Calculated properties

- cubic LiF in Fm$\bar{3}$m, No. 225, +1.5% [001] uniaxial strain, lateral dimensions fixed: PBE conduction-band effective mass 0.80 mₑ
- NaCl-type LiI: rev-vdW-DF2 conduction-band effective mass 0.27 mₑ
- rocksalt SrO in Fm$\bar{3}$m, No. 225, +1.5% isotropic strain within the (001) plane: LDA conduction-band effective mass 0.49 mₑ; vs measured: unstrained SrO (Fm-3m): electron mass = 0.77 m_e (polaron, Hall mobility)
- β-SiC, uniaxially strained by -1% along [001]: PBEsol conduction-band effective mass 0.29 mₑ; vs measured: unstrained SiC (3C, F-43m): electron mass = 0.32 m_e (conductivity)
- tetragonal B$_2$NP in I$\bar{4}$2d, No. 122, +0.5% isotropic strain within the (110) plane: rVV10 conduction-band effective mass 0.36 mₑ
- zinc-blende GaP in F-43m: r2SCAN conduction-band effective mass 0.30 mₑ; vs measured: electron mass = 0.35 m_e (298 K)
- trigonal Mg$_2$CaSb$_2$ in P$\bar{3}$m1, No. 164: PBEsol+D3 conduction-band effective mass 0.30 mₑ
- cubic SrF$_2$: RPBE conduction-band effective mass 0.52 mₑ
- tetragonal Zn$_2$MgO$_3$ in I4/mmm, No. 139, uniaxially strained by -0.75% along [001]: PBEsol conduction-band effective mass 0.23 mₑ
- wurtzite ZnO, +2% isotropic strain within the (0001) plane: PBE conduction-band effective mass 0.13 mₑ; vs measured: unstrained ZnO (hexagonal (C6v), P63mc): electron mass = 0.28 m_e (single crystal)
- MgZnO2 in P-4m2, +1.6% biaxial strain in the (100) plane: PBE conduction-band effective mass 0.26 mₑ
- cubic AuK$_3$O in Pm$\bar{3}$m, No. 221, -1.5% isotropic strain within the (001) plane: mBJ (remark: doubtful) conduction-band effective mass 0.51 mₑ
- wurtzite BP in P63mc: revPBE+D3(BJ) conduction-band effective mass 0.34 mₑ; vs measured: BP (zincblende, F-43m): electron mass = 0.67 m_e (300 K)
- trigonal ordered Ga$_{0.5}$Al$_{0.5}$N in P3m1, No. 156, -1.2% isotropic strain within the (0001) plane: PBEsol conduction-band effective mass 0.24 mₑ
- wolframite InTaO4 in P2/c: mBJ conduction-band effective mass 1.21 mₑ
- cubic BAs: PBE+D3(BJ) conduction-band effective mass 0.29 mₑ